At the r2SCAN with HSE06 band edges level, Nb on Ti's site in CaTi2O5 (Pbam) (site 4h at 0.12 0.64 0.5, in the growth that favours it most) (remark: further charges may be stable) shows a defect formation energy at mid-gap of -1.50 eV.

According to DFT-r2SCAN, Pt2ZnGa4 (R-3m) has an EFG V_zz (Pt) of -14.4 ×10²¹ V/m² and an electric field gradient asymmetry η at the platinum nucleus of 0.00.

At the HSE06 + SOC level, Nb5Ga13 (Cmmm) shows a thermopower S (undoped, b direction, 300 K) of 16 uV/K, a thermopower S (undoped, b direction, 600 K) of 21 uV/K and a thermopower S (undoped, b direction, 900 K) of 25 uV/K.

According to DFT-r2SCAN, SrLaPd (C2/m, No. 12) has a Sr 4d PDOS at E_F (states/eV/Sr atom) of 0.55, a La 5d PDOS at E_F (states/eV/La atom) of 1.01, a La 4f PDOS at E_F (states/eV/La atom) of 0.088 and a Pd 4d PDOS at E_F (states/eV/Pd atom) of 0.11.